IrPt3Si4 [Pm] by MS2 → density of states within about 0.2 eV of the Fermi level 0.224 states/eV per atom
ferrous chromate, atomically thin sheet, uniaxial strain of +3% in the sheet plane, transverse to the shortest primitive vector, no Poisson relaxation by DFT (PBE) → density of states within about 0.2 eV of the Fermi level 0.989 states/eV per atom, spin polarisation near the Fermi level -22.29 %, largest spin moment on one atom 2.142 μB, energy relative to the unstrained cell 6.876 meV/atom, uniaxial stress, positive in tension 3.170 N/m
hexagonal hafnium diboride by rSCAN → density of states within about 0.2 eV of the Fermi level 0.091 states/eV per atom
Nb3As [Pm-3n] by DFT (PBEsol) (remark: doubtful) → density of states within about 0.2 eV of the Fermi level 0.454 states/eV per atom
TaMnRuAl [F-43m], -1.5% biaxial strain in (001), no Poisson relaxation by DFT (PBE) → density of states within about 0.2 eV of the Fermi level 0.818 states/eV per atom, mean Fermi velocity 2.206 10⁵ m/s, spin polarisation near the Fermi level -85.08 %, largest spin moment on one atom 0.911 μB, energy relative to the unstrained cell 11.03 meV/atom, mean in-plane stress, positive in tension -8.508 GPa
W3Pt2Si4 [C2/m] by DFT (PBEsol) → density of states within about 0.2 eV of the Fermi level 0.478 states/eV per atom
MnFeNi6 [P4/mmm], -3% (001) biaxial strain by DFT (PBEsol) → density of states within about 0.2 eV of the Fermi level 0.781 states/eV per atom, spin polarisation near the Fermi level -31.65 %, largest spin moment on one atom 3.127 μB, energy relative to the unstrained cell 19.38 meV/atom, mean in-plane stress, positive in tension -10.31 GPa
Cd3Sn2Se2Te3 [I4mm], at a pressure of 2 GPa by DFT (LDA) → density of states within about 0.2 eV of the Fermi level 0.223 states/eV per atom
SnSi2 [Imma], at 3 GPa by rSCAN → density of states within about 0.2 eV of the Fermi level 0.115 states/eV per atom
HfTiC2 [R-3m], -0.75% biaxial strain in the (0001) plane by DFT (r2SCAN) → density of states within about 0.2 eV of the Fermi level 0.126 states/eV per atom, energy relative to the unstrained cell 2.331 meV/atom, mean in-plane stress, positive in tension -4.351 GPa
manganese distannide [I4/mcm] by DFT (r2SCAN) → density of states within about 0.2 eV of the Fermi level 0.633 states/eV per atom, spin polarisation near the Fermi level -36.97 %, largest spin moment on one atom 3.652 μB; vs experiment: ordered moment = 2.3 μB (tetragonal, for Mn, neutron diffraction)
ordered Hf0.5Ti0.5NbC2 [C2/m] by DFT (LDA) → density of states within about 0.2 eV of the Fermi level 0.312 states/eV per atom
Ti2ZrN3 [I4/mmm], using the Hf2ZrN3 cell parameters by revTPSS → density of states within about 0.2 eV of the Fermi level 0.430 states/eV per atom
Sc2RuFeO6 [R3] by DFT (PBEsol) → density of states within about 0.2 eV of the Fermi level 0.596 states/eV per atom, spin polarisation near the Fermi level 26.54 %, largest spin moment on one atom 3.540 μB
Nb3Co3Ge2Si [P-62m] by DFT (PBEsol) → density of states within about 0.2 eV of the Fermi level 0.771 states/eV per atom, spin polarisation near the Fermi level 0.29 %, largest spin moment on one atom 0.413 μB
La3Sc [Imm2], +1.2% uniaxial deformation along [010] by DFT (r2SCAN) (remark: doubtful: the average over energy may be far from the value at the Fermi level itself, and can even change the other way) → density of states within about 0.2 eV of the Fermi level 1.627 states/eV per atom
vanadium(IV) selenide, atomically thin sheet by DFT (LDA) (remark: doubtful) → density of states within about 0.2 eV of the Fermi level 0.872 states/eV per atom, largest spin moment on one atom 0.000 μB
InGaNSb [R3m], +2% (0001) biaxial strain by DFT (PBE) → density of states within about 0.2 eV of the Fermi level 0.185 states/eV per atom, mean in-plane stress, positive in tension 2.325 GPa
TiZr2WSi4 [Pmm2] by revPBE → density of states within about 0.2 eV of the Fermi level 0.454 states/eV per atom
ZrTiSi2 [Pmc21], -0.5% uniaxial strain along [001] by DFT (PBEsol) → density of states within about 0.2 eV of the Fermi level 0.290 states/eV per atom, energy relative to the unstrained cell 0.237 meV/atom, uniaxial stress, positive in tension -0.888 GPa
Ni3Cu3Sn2 [R-3m] by DFT (PBE) → density of states within about 0.2 eV of the Fermi level 0.434 states/eV per atom
ZrVN2 [Imm2] by DFT (PBEsol) → density of states within about 0.2 eV of the Fermi level 0.606 states/eV per atom, mean Fermi velocity 2.034 10⁵ m/s, spin polarisation near the Fermi level -13.94 %, largest spin moment on one atom 0.329 μB
Ru2B3 [P6_3/mmc], +1% (10-10) biaxial strain by DFT (r2SCAN) → density of states within about 0.2 eV of the Fermi level 0.202 states/eV per atom, energy relative to the unstrained cell 3.986 meV/atom, mean in-plane stress, positive in tension 6.702 GPa
fluorite-type PtAl2 [Fm-3m] by r2SCAN+SOC → density of states within about 0.2 eV of the Fermi level 0.377 states/eV per atom, mean Fermi velocity 9.820 10⁵ m/s
ordered Zr0.2Hf0.8N [R-3m] by AM05 → density of states within about 0.2 eV of the Fermi level 0.305 states/eV per atom
TiCrO3 [R32], +2% (0001) biaxial strain by DFT (PBE) (remark: doubtful) → density of states within about 0.2 eV of the Fermi level 0.285 states/eV per atom, spin polarisation near the Fermi level -69.16 %
rock-salt zirconium(III) nitride by PW91+SOC → density of states within about 0.2 eV of the Fermi level 0.336 states/eV per atom, mean Fermi velocity 10.04 10⁵ m/s
Ti3Pb [P6_3/mmc] by DFT (LDA) → density of states within about 0.2 eV of the Fermi level 1.129 states/eV per atom
Ti3AlO6 [R3] by rSCAN → density of states within about 0.2 eV of the Fermi level 0.564 states/eV per atom
MnFePd6 [P4/mmm] by DFT (LDA) → density of states within about 0.2 eV of the Fermi level 0.765 states/eV per atom, spin polarisation near the Fermi level -5.14 %, largest spin moment on one atom 3.752 μB
Ti2SiGe [C2/m], +2% biaxial strain in the (001) plane, other dimensions held by DFT (PBEsol) → density of states within about 0.2 eV of the Fermi level 0.614 states/eV per atom, energy relative to the unstrained cell 10.17 meV/atom, mean in-plane stress, positive in tension 6.065 GPa
HfZr2TiN4 [Pmm2], +1% biaxial strain in the (001) plane by DFT (PBEsol) → density of states within about 0.2 eV of the Fermi level 0.291 states/eV per atom, energy relative to the unstrained cell 3.911 meV/atom, mean in-plane stress, positive in tension 5.680 GPa